When KAg3Po2 (space group C2/m, no. 12) is calculated with r²SCAN+rVV10, the shortest Ag–Ag bond length is 2.81 Å, the shortest Ag–Po bond length is 2.84 Å and the shortest K–Po bond length is 3.61 Å.
We ran DFT-r2SCAN on ScIrBi (space group F-43m, no. 216) and found that its shortest Ir–Bi bond length is 2.79 Å and its shortest Sc–Ir bond length is 2.79 Å.
We ran DFT-r2SCAN on BaCu2Al3 (space group P6/mmm, no. 191) and found that its shortest Cu–Al bond length is 2.64 Å and its shortest Ba–Cu bond length is 3.27 Å.
When YAl (space group Cmcm, no. 63) is calculated with DFT-r2SCAN, the shortest Al–Al bond length is 2.70 Å and the shortest Y–Al bond length is 3.05 Å.
We ran DFT-r2SCAN on Li2PbSiSe4 (space group Cm) and found that its shortest Si–Se bond length is 2.27 Å, its shortest Li–Se bond length is 2.57 Å and its shortest Pb–Se bond length is 3.02 Å.
When Sc3Ni6Ga2 (space group Im-3m, no. 229) is calculated with DFT-r2SCAN, the shortest Ni–Ga bond length is 2.41 Å and the shortest Sc–Ni bond length is 2.62 Å.
We ran DFT-r2SCAN on Sc4CuGaAl2 (space group R-3m, no. 166) and found that its shortest Sc–Al bond length is 2.84 Å, its shortest Sc–Cu bond length is 2.86 Å and its shortest Sc–Ga bond length is 2.91 Å.
When K2CoCr4O14·2H2O (space group P-1, no. 2) is calculated with r²SCAN+U, the shortest O–H bond length is 0.97 Å, the shortest Cr–O bond length is 1.59 Å, the shortest Co–O bond length is 2.02 Å and the shortest K–O bond length is 2.76 Å.
When TlIrCl6 (space group R-3m, no. 166) is calculated with r²SCAN+rVV10, the shortest Ir–Cl bond length is 2.33 Å and the shortest Tl–Cl bond length is 2.69 Å.
We ran r²SCAN+U on Sr2YMn3O8 (space group P4/mmm, no. 123) and found that its shortest Mn–O bond length is 1.93 Å, its shortest Y–O bond length is 2.39 Å and its shortest Sr–O bond length is 2.63 Å.
When C10H32CuN2O14P4 (space group P-1, no. 2) is calculated with r²SCAN+rVV10, the shortest H–O bond length is 0.97 Å, the shortest N–H bond length is 1.04 Å, the shortest H–C bond length is 1.09 Å, the shortest N–C bond length is 1.50 Å, the shortest P–O bond length is 1.50 Å and the shortest Cu–O bond length is 1.94 Å.
When SrPt4B (space group P6/mmm, no. 191) is calculated with DFT-r2SCAN, the shortest Pt–B bond length is 2.19 Å, the shortest Pt–Pt bond length is 2.77 Å and the shortest Sr–Pt bond length is 3.15 Å.
When KNaAl2Si2 (space group P4mm, no. 99) is calculated with DFT-r2SCAN, the shortest Al–Si bond length is 2.56 Å, the shortest Na–Si bond length is 3.11 Å and the shortest K–Si bond length is 3.31 Å.
When Zr6RhGa (space group R-3, no. 148) is calculated with DFT-r2SCAN, the shortest Zr–Zr bond length is 2.71 Å, the shortest Zr–Rh bond length is 2.86 Å and the shortest Zr–Ga bond length is 3.03 Å.
When WFePd6 (space group P4/mmm, no. 123) is calculated with DFT-r2SCAN, the shortest Pd–Pd bond length is 2.72 Å, the shortest W–Pd bond length is 2.72 Å and the shortest Fe–Pd bond length is 2.75 Å.
When Dy3ReO7 (space group C222_1, no. 20) is calculated with DFT-r2SCAN, the shortest Re–O bond length is 1.89 Å and the shortest Dy–O bond length is 2.21 Å.
We ran r²SCAN+rVV10 on La3Au3Sb4 (space group I-43d, no. 220) and found that its shortest Au–Sb bond length is 2.84 Å and its shortest La–Au bond length is 3.11 Å.
When Gd2Sc2Ge2O (space group I4/mmm, no. 139) is calculated with DFT-r2SCAN, the shortest Sc–O bond length is 2.12 Å, the shortest Gd–O bond length is 2.76 Å and the shortest Sc–Ge bond length is 2.91 Å.
We ran DFT-r2SCAN on MgCu2Au2 (space group C2/m, no. 12) and found that its shortest Cu–Cu bond length is 2.59 Å, its shortest Cu–Au bond length is 2.68 Å and its shortest Mg–Au bond length is 2.72 Å.
When TiZnInGa (space group Pmmm, no. 47) is calculated with DFT-r2SCAN, the shortest Ti–Ga bond length is 2.84 Å and the shortest Zn–In bond length is 2.84 Å.
When Ta2Pt9Zn (space group P4/mmm, no. 123) is calculated with DFT-r2SCAN, the shortest Ta–Pt bond length is 2.70 Å, the shortest Pt–Pt bond length is 2.78 Å and the shortest Pt–Zn bond length is 2.80 Å.
We ran r²SCAN+rVV10 on Sr5As3F (space group I4/mcm, no. 140) and found that its shortest Sr–F bond length is 2.43 Å and its shortest Sr–As bond length is 3.02 Å.
When Sr2MgAg3Bi4 (space group P-4m2, no. 115) is calculated with r²SCAN+rVV10, the shortest Ag–Bi bond length is 2.75 Å, the shortest Mg–Bi bond length is 2.95 Å and the shortest Sr–Ag bond length is 3.63 Å.
We ran r²SCAN+rVV10 on RbPbTbCl6 (space group P-31c, no. 163) and found that its shortest Tb–Cl bond length is 2.65 Å, its shortest Pb–Cl bond length is 2.88 Å and its shortest Rb–Cl bond length is 3.24 Å.